Relaxed structures from a DFT study of Al on Ge's site next to S on Ge's site in Ge (Fd-3m)

They can include metastable forms and reference structures, such as a clean host or a free molecule. Learned potentials proposed many of the starting structures, and made any amorphous part.

A periodic cell (AlGe214S, charge +1), relaxed in HSE06:
216
Lattice="-16.9712 0.0001 0 -0.0001 16.9732 0 0 0 -16.9735" pbc="T T T"
Ge -16.264 0.701 -16.265
Ge -10.609 0.705 -16.267
Ge -4.95 0.708 -16.268
Ge -13.434 3.531 -16.268
Ge -7.78 3.535 -16.267
Ge -2.117 3.541 -16.26
Ge -16.258 6.349 -16.285
Ge -10.607 6.365 -16.268
Ge -4.948 6.367 -16.271
Ge -13.446 9.197 -16.256
Ge -7.773 9.198 -16.26
Ge -2.121 9.194 -16.265
Ge -10.613 12.023 -16.265
Ge -4.966 12.029 -16.285
Ge -13.439 14.849 -16.263
Ge -2.119 14.842 -16.256
Ge -7.784 14.853 -16.268
Ge -16.269 12.018 -16.249
Ge -12.022 2.117 -14.852
Ge -6.367 2.12 -14.854
Ge -0.707 2.116 -14.853
Ge -14.844 4.948 -14.857
Ge -9.195 4.948 -14.854
Ge -12.02 7.779 -14.857
Ge -0.673 7.782 -14.88
Ge -9.198 10.608 -14.853
Ge -3.533 10.643 -14.88
Ge -6.366 13.442 -14.857
Ge -9.198 16.265 -14.852
Ge -3.536 16.267 -14.857
Ge -3.545 4.96 -14.843
Ge -6.355 7.77 -14.843
Ge -14.874 10.589 -14.828
Ge -12.032 13.431 -14.846
Ge -0.726 13.413 -14.828
Ge -14.856 16.256 -14.846
Ge -2.068 6.367 -13.453
Ge -4.948 9.248 -13.453
Ge -13.437 0.701 -13.438
Ge -7.785 0.709 -13.438
Ge -2.12 0.702 -13.439
Ge -16.254 3.527 -13.448
Ge -10.605 3.53 -13.438
Ge -4.948 3.531 -13.437
Ge -13.417 6.349 -13.444
Ge -7.784 6.367 -13.437
Ge -16.293 9.172 -13.408
Ge -10.612 9.195 -13.439
Ge -13.453 12.017 -13.432
Ge -7.788 12.033 -13.448
Ge -2.144 11.993 -13.408
Ge -16.269 14.834 -13.432
Ge -10.613 14.85 -13.438
Ge -4.966 14.87 -13.444
Ge -3.578 7.737 -12.065
Ge -14.822 7.782 -12.057
Ge -3.534 13.465 -12.057
Ge -14.849 2.116 -12.023
Ge -9.191 2.124 -12.023
Ge -3.537 2.113 -12.026
Ge -12.014 4.942 -12.024
Ge -0.704 4.927 -12.026
Ge -6.362 4.952 -12.035
Ge -9.201 7.778 -12.026
Ge -12.026 10.61 -12.025
Ge -6.388 10.611 -12.026
Al -0.754 10.562 -11.977
Ge -14.874 13.413 -12.004
Ge -9.198 13.438 -12.023
Ge -12.026 16.261 -12.02
Ge -6.372 16.274 -12.024
Ge -0.706 16.261 -12.025
Ge -16.248 6.367 -10.662
Ge -4.948 12.038 -10.662
Ge -16.263 0.702 -10.61
Ge -10.608 0.707 -10.609
Ge -4.952 0.705 -10.608
Ge -13.442 3.542 -10.613
Ge -7.775 3.539 -10.605
Ge -2.12 3.521 -10.61
Ge -10.609 6.363 -10.608
Ge -4.96 6.355 -10.573
Ge -13.437 9.194 -10.609
Ge -7.794 9.196 -10.61
S -2.164 9.151 -10.566
Ge -16.293 11.993 -10.586
Ge -10.612 12.024 -10.61
Ge -13.446 14.842 -10.612
Ge -7.773 14.845 -10.613
Ge -2.121 14.85 -10.609
Ge -12.025 2.125 -9.193
Ge -6.365 2.118 -9.195
Ge -0.704 2.113 -9.193
Ge -9.196 4.949 -9.195
Ge -3.537 4.925 -9.193
Ge -14.859 4.96 -9.185
Ge -0.666 7.737 -9.152
Ge -12.021 7.783 -9.197
Ge -6.39 7.779 -9.193
Ge -14.822 10.643 -9.196
Ge -9.201 10.611 -9.193
Ge -3.578 10.65 -9.152
Ge -12.02 13.442 -9.194
Ge -6.355 13.428 -9.185
Ge -0.673 13.465 -9.196
Ge -14.845 16.267 -9.194
Ge -9.189 16.262 -9.193
Ge -3.532 16.266 -9.197
Ge -13.434 0.708 -7.78
Ge -7.78 0.706 -7.779
Ge -2.122 0.705 -7.778
Ge -16.264 3.531 -7.781
Ge -10.608 3.535 -7.779
Ge -4.958 3.527 -7.771
Ge -13.431 6.367 -7.782
Ge -7.788 6.357 -7.771
Ge -2.157 6.355 -7.769
Ge -16.248 9.248 -7.782
Ge -10.609 9.193 -7.778
Ge -4.96 9.158 -7.769
Ge -13.417 12.029 -7.764
Ge -7.784 12.022 -7.781
Ge -2.068 12.038 -7.782
Ge -16.258 14.871 -7.764
Ge -10.607 14.853 -7.78
Ge -4.948 14.856 -7.782
Ge -14.847 2.12 -6.362
Ge -9.195 2.12 -6.364
Ge -3.535 2.118 -6.364
Ge -12.022 4.949 -6.364
Ge -6.368 4.947 -6.362
Ge -0.695 4.952 -6.367
Ge -14.859 7.77 -6.375
Ge -9.196 7.78 -6.364
Ge -12.014 10.61 -6.357
Ge -6.362 10.62 -6.367
Ge -14.844 13.443 -6.363
Ge -9.195 13.44 -6.362
Ge -3.545 13.428 -6.375
Ge -12.021 16.266 -6.363
Ge -6.366 16.266 -6.364
Ge -0.706 16.274 -6.357
Ge -3.537 7.779 -6.34
Ge -0.704 10.611 -6.341
Ge -2.125 3.539 -4.954
Ge -13.442 9.198 -4.956
Ge -7.775 9.19 -4.954
Ge -2.117 14.845 -4.956
Ge -16.263 0.709 -4.944
Ge -10.608 0.706 -4.949
Ge -4.95 0.706 -4.95
Ge -13.435 3.535 -4.949
Ge -7.782 3.533 -4.948
Ge -16.264 6.367 -4.945
Ge -10.608 6.365 -4.95
Ge -4.958 6.357 -4.942
Ge -2.12 9.195 -4.935
Ge -16.254 12.033 -4.941
Ge -10.605 12.023 -4.944
Ge -4.948 12.022 -4.945
Ge -13.434 14.853 -4.946
Ge -7.78 14.852 -4.949
Ge -12.022 2.12 -3.534
Ge -6.365 2.12 -3.534
Ge -0.707 2.124 -3.538
Ge -14.847 4.948 -3.534
Ge -9.195 4.949 -3.534
Ge -3.535 4.949 -3.533
Ge -12.025 7.778 -3.54
Ge -6.365 7.78 -3.533
Ge -0.704 7.778 -3.528
Ge -14.849 10.608 -3.531
Ge -9.191 10.609 -3.538
Ge -3.537 10.611 -3.528
Ge -12.023 13.437 -3.531
Ge -6.367 13.44 -3.534
Ge -0.707 13.438 -3.531
Ge -14.85 16.265 -3.531
Ge -9.195 16.266 -3.534
Ge -3.537 16.262 -3.54
Ge -13.435 0.705 -2.12
Ge -7.78 0.706 -2.121
Ge -2.121 0.707 -2.121
Ge -16.263 3.53 -2.124
Ge -10.608 3.534 -2.121
Ge -4.95 3.535 -2.121
Ge -13.434 6.365 -2.122
Ge -7.78 6.365 -2.121
Ge -2.122 6.363 -2.12
Ge -16.263 9.195 -2.117
Ge -10.608 9.195 -2.121
Ge -4.952 9.193 -2.12
Ge -13.437 12.023 -2.116
Ge -7.785 12.023 -2.124
Ge -2.12 12.024 -2.117
Ge -16.264 14.85 -2.116
Ge -10.609 14.852 -2.12
Ge -4.95 14.853 -2.122
Ge -14.85 2.117 -0.706
Ge -9.195 2.12 -0.707
Ge -3.537 2.125 -0.704
Ge -12.021 4.949 -0.708
Ge -6.366 4.949 -0.707
Ge -0.706 4.942 -0.715
Ge -14.845 7.779 -0.709
Ge -9.189 7.778 -0.704
Ge -3.532 7.783 -0.707
Ge -12.026 10.605 -0.702
Ge -6.372 10.61 -0.715
Ge -0.706 10.61 -0.703
Ge -14.856 13.431 -0.697
Ge -9.198 13.437 -0.706
Ge -3.536 13.442 -0.709
Ge -12.024 16.263 -0.705
Ge -6.366 16.266 -0.708
Ge -0.71 16.261 -0.702

A periodic cell (AlGe214S, net moment 1 μB), relaxed in HSE06:
216
Lattice="-16.9712 0.0001 0 -0.0001 16.9732 0 0 0 -16.9735" pbc="T T T"
Ge -16.257 0.689 -16.272
Ge -10.603 0.7 -16.271
Ge -4.944 0.706 -16.27
Ge -13.427 3.525 -16.275
Ge -7.771 3.533 -16.272
Ge -2.109 3.524 -16.279
Ge -16.248 6.342 -16.299
Ge -10.595 6.36 -16.276
Ge -4.94 6.365 -16.27
Ge -13.43 9.189 -16.272
Ge -7.761 9.192 -16.256
Ge -2.114 9.188 -16.267
Ge -10.609 12.018 -16.264
Ge -4.959 12.021 -16.283
Ge -13.434 14.84 -16.268
Ge -7.779 14.849 -16.266
Ge -2.114 14.829 -16.252
Ge -16.268 12.011 -16.249
Ge -12.016 2.111 -14.856
Ge -6.361 2.118 -14.856
Ge -0.701 2.104 -14.863
Ge -14.837 4.942 -14.865
Ge -9.184 4.946 -14.858
Ge -3.532 4.932 -14.871
Ge -12.008 7.774 -14.865
Ge -0.66 7.77 -14.89
Ge -14.852 10.579 -14.85
Ge -9.187 10.607 -14.851
Ge -3.526 10.634 -14.874
Ge -6.36 13.437 -14.856
Ge -9.194 16.261 -14.852
Ge -3.534 16.26 -14.857
Ge -6.335 7.776 -14.83
Ge -12.03 13.425 -14.845
Ge -0.731 13.395 -14.815
Ge -14.853 16.245 -14.849
Ge -16.243 3.51 -13.459
Ge -13.403 6.342 -13.453
Ge -2.055 6.321 -13.498
Ge -13.43 0.689 -13.444
Ge -7.778 0.706 -13.441
Ge -2.115 0.696 -13.443
Ge -10.594 3.525 -13.445
Ge -4.942 3.53 -13.442
Ge -7.773 6.365 -13.439
Ge -16.262 9.168 -13.44
Ge -10.604 9.192 -13.442
Ge -4.914 9.232 -13.428
Ge -13.453 12.011 -13.434
Ge -7.77 12.021 -13.439
Ge -2.139 11.968 -13.383
Ge -16.269 14.825 -13.433
Ge -10.608 14.842 -13.44
Ge -4.957 14.861 -13.439
Ge -3.508 7.688 -12.097
Ge -14.811 7.77 -12.071
Ge -14.839 2.104 -12.029
Ge -9.184 2.12 -12.025
Ge -3.532 2.109 -12.031
Ge -12.002 4.936 -12.03
Ge -0.689 4.91 -12.042
Ge -6.348 4.957 -12.032
Ge -9.189 7.779 -12.027
Al -0.74 10.491 -11.99
Ge -12.022 10.605 -12.029
Ge -6.356 10.619 -12.007
Ge -14.887 13.395 -11.999
Ge -9.189 13.434 -12.024
Ge -3.544 13.447 -12.041
Ge -12.024 16.25 -12.022
Ge -6.371 16.269 -12.026
Ge -0.705 16.253 -12.025
Ge -16.204 6.321 -10.675
S -2.023 8.954 -10.707
Ge -16.259 0.696 -10.615
Ge -10.612 0.708 -10.614
Ge -4.948 0.701 -10.611
Ge -13.423 3.524 -10.621
Ge -7.767 3.54 -10.611
Ge -2.113 3.518 -10.617
Ge -10.601 6.362 -10.613
Ge -4.935 6.366 -10.588
Ge -13.435 9.188 -10.616
Ge -7.777 9.196 -10.613
Ge -16.318 11.969 -10.591
Ge -10.606 12.019 -10.613
Ge -4.973 12.074 -10.607
Ge -13.45 14.829 -10.616
Ge -2.12 14.84 -10.61
Ge -7.796 14.869 -10.609
Ge -12.016 2.121 -9.196
Ge -6.361 2.117 -9.198
Ge -0.7 2.109 -9.198
Ge -14.831 4.932 -9.198
Ge -3.529 4.926 -9.2
Ge -9.183 4.954 -9.198
Ge -0.634 7.687 -9.222
Ge -12.017 7.78 -9.203
Ge -6.354 7.8 -9.191
Ge -14.828 10.634 -9.203
Ge -9.191 10.61 -9.196
Ge -12.019 13.435 -9.198
Ge -0.69 13.447 -9.186
Ge -6.388 13.463 -9.187
Ge -14.844 16.26 -9.196
Ge -9.204 16.277 -9.194
Ge -3.531 16.26 -9.199
Ge -3.602 10.722 -9.128
Ge -13.432 0.706 -7.785
Ge -7.781 0.71 -7.781
Ge -2.119 0.701 -7.782
Ge -16.26 3.53 -7.788
Ge -10.602 3.54 -7.786
Ge -4.951 3.527 -7.778
Ge -13.432 6.365 -7.79
Ge -7.767 6.369 -7.785
Ge -2.142 6.366 -7.794
Ge -16.274 9.232 -7.816
Ge -10.603 9.191 -7.783
Ge -4.959 9.226 -7.771
Ge -13.419 12.021 -7.771
Ge -7.783 12.027 -7.779
Ge -2.123 12.074 -7.756
Ge -16.263 14.861 -7.773
Ge -10.61 14.853 -7.782
Ge -4.952 14.859 -7.777
Ge -14.846 2.118 -6.368
Ge -9.192 2.125 -6.367
Ge -3.532 2.117 -6.368
Ge -12.018 4.952 -6.37
Ge -6.36 4.951 -6.37
Ge -0.699 4.957 -6.381
Ge -14.871 7.776 -6.394
Ge -9.186 7.781 -6.37
Ge -3.539 7.8 -6.375
Ge -12.012 10.606 -6.363
Ge -6.378 10.619 -6.351
Ge -0.723 10.619 -6.374
Ge -14.846 13.437 -6.369
Ge -9.198 13.438 -6.364
Ge -12.023 16.264 -6.366
Ge -6.366 16.271 -6.364
Ge -0.704 16.269 -6.359
Ge -3.543 13.463 -6.341
Ge -16.26 0.706 -4.951
Ge -10.604 0.705 -4.954
Ge -13.43 3.533 -4.958
Ge -7.776 3.538 -4.953
Ge -2.12 3.54 -4.962
Ge -16.263 6.365 -4.956
Ge -10.601 6.365 -4.959
Ge -4.944 6.369 -4.963
Ge -13.446 9.193 -4.968
Ge -2.117 9.196 -4.952
Ge -16.262 12.021 -4.959
Ge -13.436 14.849 -4.95
Ge -7.778 14.851 -4.952
Ge -4.948 0.71 -4.949
Ge -7.787 9.197 -4.943
Ge -10.608 12.021 -4.945
Ge -4.951 12.027 -4.947
Ge -2.121 14.869 -4.933
Ge -12.021 7.778 -3.551
Ge -12.018 2.118 -3.54
Ge -6.363 2.125 -3.537
Ge -0.705 2.12 -3.545
Ge -14.844 4.946 -3.546
Ge -9.19 4.952 -3.54
Ge -3.532 4.954 -3.546
Ge -6.36 7.781 -3.544
Ge -0.703 7.779 -3.54
Ge -14.85 10.607 -3.542
Ge -9.199 10.608 -3.531
Ge -3.534 10.61 -3.538
Ge -12.025 13.435 -3.533
Ge -6.366 13.438 -3.531
Ge -0.706 13.434 -3.54
Ge -14.85 16.261 -3.535
Ge -9.192 16.264 -3.537
Ge -3.536 16.277 -3.525
Ge -13.431 0.7 -2.126
Ge -7.775 0.705 -2.124
Ge -2.116 0.708 -2.117
Ge -16.257 3.525 -2.135
Ge -10.601 3.532 -2.127
Ge -4.944 3.539 -2.127
Ge -13.426 6.36 -2.134
Ge -7.77 6.365 -2.128
Ge -2.117 6.362 -2.128
Ge -16.26 9.192 -2.125
Ge -10.607 9.191 -2.122
Ge -4.946 9.191 -2.126
Ge -13.438 12.018 -2.12
Ge -7.784 12.021 -2.121
Ge -2.117 12.019 -2.123
Ge -16.262 14.842 -2.121
Ge -10.606 14.848 -2.123
Ge -4.948 14.852 -2.119
Ge -14.846 2.111 -0.712
Ge -9.189 2.118 -0.71
Ge -3.534 2.121 -0.712
Ge -12.014 4.946 -0.714
Ge -0.7 4.936 -0.727
Ge -6.359 4.952 -0.71
Ge -14.837 7.774 -0.721
Ge -9.179 7.778 -0.708
Ge -3.527 7.78 -0.712
Ge -12.02 10.603 -0.709
Ge -6.367 10.606 -0.717
Ge -0.702 10.605 -0.707
Ge -14.857 13.425 -0.699
Ge -9.196 13.435 -0.704
Ge -3.532 13.435 -0.71
Ge -0.709 16.25 -0.705
Ge -12.021 16.259 -0.708
Ge -6.364 16.264 -0.706
